Q: What does PET-OMat-S (machine-learned potential) give for Pd2In3 (space group P-3m1) (-2.4% biaxial strain in the (0001) plane)?
A: The volume is 20.3 Å³ per atom.